## PbSiC2 (P3m1), -0.5% biaxial strain in the (10-10) plane
PET-OMat-S (machine-learned potential) results
softest optical mode frequency at q = 0 (negative if unstable): 137.5 cm^-1